Simulation summary

a-Ge26Se74 | r2SCAN with HSE06's shift (remark: a learned potential made the glass; this method failed a lab check: Tauc gap, between like materials) | computed E_g (Tauc) 1.79 eV
a-(Al2O3)0.578(Y2O3)0.257(SiO2)0.165 | r2SCAN with HSE06's shift (remark: a learned potential made the glass) | computed E_g (Tauc) 6.01 eV | refractive index at 633 nm 1.739
a-Ge28As36S36 | r2SCAN with HSE06's shift (remark: a learned potential made the glass; this method failed a lab check: Tauc gap, between like materials) | computed E_g (Tauc) 1.24 eV
a-Ge10Si22Te24Se44 | r2SCAN+rVV10 (remark: a learned potential made the glass) | mass per unit volume 4.042 g/cm3 | elastic modulus (E) 15.6 GPa | mean coordination number (MCN) 2.65 | average bond length 2.411 Å | formation energy per atom -0.227 eV/atom
Fe59Ni28Nb13 metallic glass | r2SCAN (remark: a learned potential made the glass) | mass per unit volume 8.210 g/cm3 | mean coordination number (MCN) 12.6 | average bond length 2.610 Å | formation energy per atom 0.0709 eV/atom
a-(SiO2)0.83(P2O5)0.105(Li2O)0.064 | r2SCAN with HSE06's shift (remark: a learned potential made the glass) | computed E_g (Tauc) 7.64 eV | refractive index at 633 nm 1.472
a-(PbO)0.259(La2O3)0.036(TeO2)0.705 | r2SCAN+rVV10 (remark: a learned potential made the glass) | mass per unit volume 6.259 g/cm3 | elastic modulus (E) 35.8 GPa | average cation coordination number 4.58 | average bond length 2.199 Å | formation energy per atom -1.36 eV/atom
amorphous Ge50Se29Te21 | r2SCAN with HSE06's shift (remark: a learned potential made the glass; this method failed a lab check: Tauc gap, between like materials) | computed E_g (Tauc) 0.451 eV
a-(In2O3)0.695(ZnO)0.203(WO3)0.102 | r2SCAN (remark: a learned potential made the glass) | low-frequency dielectric constant 17.0
a-(SnO2)0.64(ZnO)0.22(GeO2)0.14 | r2SCAN (remark: a learned potential made the glass) | low-frequency dielectric constant 15.8
a-(Ta2O5)0.73(Al2O3)0.27 | r2SCAN (remark: a learned potential made the glass) | low-frequency dielectric constant 14.0
a-Hf0.45Y0.31Zr0.24O0.738N0.738 | r2SCAN+rVV10 (remark: a learned potential made the glass) | mass per unit volume 7.361 g/cm3 | elastic modulus (E) 144 GPa | average cation coordination number 5.77 | average bond length 2.200 Å | formation energy per atom -2.70 eV/atom
a-(SnO2)0.72(SiO2)0.28 | r2SCAN (remark: a learned potential made the glass) | low-frequency dielectric constant 10.3
a-Si14B49N30O7 (2.915 g/cc) | r2SCAN+rVV10 (remark: a learned potential made the glass) | elastic modulus (E) 330 GPa | average bond length 1.682 Å | formation energy per atom -0.667 eV/atom | hydrostatic pressure 7.3 GPa
a-(TiO2)0.71(SiO2)0.29 | r2SCAN with HSE06's shift (remark: a learned potential made the glass) | computed E_g (Tauc) 4.33 eV | refractive index at 633 nm 2.081
amorphous Hf70Y30 oxynitride with 40% N | r2SCAN with HSE06's shift (remark: a learned potential made the glass) | computed E_g (Tauc) 3.48 eV | refractive index at 633 nm 2.349
a-As43Te30Se17S10 | r2SCAN with HSE06's shift (remark: a learned potential made the glass) | refractive index at 1550 nm 3.631
a-(HfO2)0.64(ZrO2)0.24(MgO)0.12 | r2SCAN (remark: a learned potential made the glass) | low-frequency dielectric constant 19.2
amorphous Si66N34 at 2.551 g/cm³ | r2SCAN+rVV10 (remark: a learned potential made the glass) | elastic modulus (E) 165 GPa | mean coordination number (MCN) 3.65 | average bond length 2.029 Å | formation energy per atom -0.470 eV/atom | hydrostatic pressure -2.3 GPa
amorphous Sb33Se42Te25 | r2SCAN+rVV10 (remark: a learned potential made the glass) | mass per unit volume 5.452 g/cm3 | elastic modulus (E) 21.0 GPa | average bond length 2.720 Å | formation energy per atom -0.101 eV/atom
a-In16Ge22Te62 | r2SCAN+rVV10 (remark: a learned potential made the glass) | mass per unit volume 5.575 g/cm3 | elastic modulus (E) 24.6 GPa | mean coordination number (MCN) 2.99 | average bond length 2.775 Å | formation energy per atom -0.0918 eV/atom
glassy Al0.58Mg0.23La0.14Nb0.05O1.435 | r2SCAN with HSE06's shift (remark: a learned potential made the glass) | computed E_g (Tauc) 4.89 eV | refractive index at 633 nm 1.772
a-(In2O3)0.653(HfO2)0.347 | r2SCAN with HSE06's shift (remark: a learned potential made the glass) | refractive index at 633 nm 2.089
a-(ZrO2)0.913(Sc2O3)0.087 | r2SCAN (remark: a learned potential made the glass) | low-frequency dielectric constant 24.5
a-(Al2O3)0.695(ZrO2)0.305 | r2SCAN+rVV10 (remark: a learned potential made the glass) | mass per unit volume 3.770 g/cm3 | elastic modulus (E) 166 GPa | average cation coordination number 5.00 | average bond length 1.892 Å | formation energy per atom -3.31 eV/atom
a-(SiO2)0.795(P2O5)0.169(Al2O3)0.036 | r2SCAN with HSE06's shift (remark: a learned potential made the glass) | computed E_g (Tauc) 7.67 eV | refractive index at 633 nm 1.472
a-(SnO2)0.743(In2O3)0.162(Ga2O3)0.036(SiO2)0.06 | r2SCAN (remark: a learned potential made the glass) | low-frequency dielectric constant 14.5